formula  symmetry  case  expt.  functional  remark  energy of formation [eV/atom]
W3MoTe8  Pm  -  -  r2SCAN  doubtful: it includes the strain energy of another functional's geometry  -0.13
NiCuAl  I4mm  -  -  PBE  doubtful: it includes the strain energy of another functional's geometry  -0.34
tetragonal Cr2In  I4/mmm  -  -  PET-OMat-S (machine-learned potential)  -  0.29
rhombohedral ordered WSe0.25S1.75  R3m  2D sheet, 1L  -  PET-MAD-S 1.6+D3(BJ) (machine-learned potential)  -  -0.88
Bi8Te3Se3  C2/m  -  -  PET-OMAD-S+D3(BJ) (machine-learned potential)  -  -0.22
B2 CsCl  -  -  formation enthalpy -443.04 kJ/mol (298 K)  PBEsol  -  -2.02
monoclinic Ta3Se3S  Cm  -  -  r2SCAN  doubtful: it includes the strain energy of another functional's geometry  -0.81
orthorhombic Ba2Sr2MoRuO8  Amm2  -  -  PBE  -  -2.32
PtCu4  Immm  -  -  LDA  doubtful: it includes the strain energy of another functional's geometry  0.00
tetragonal FeRu  P4/mmm  -  -  RPBE  doubtful: it includes the strain energy of another functional's geometry  0.24
Sr2HfTiO6  I4/m  -  -  SCAN  doubtful: it includes the strain energy of another functional's geometry  -3.64
Si3H  P-3m1  -  -  PET-OMAD-S (machine-learned potential)  doubtful: it includes the strain energy of another functional's geometry  0.02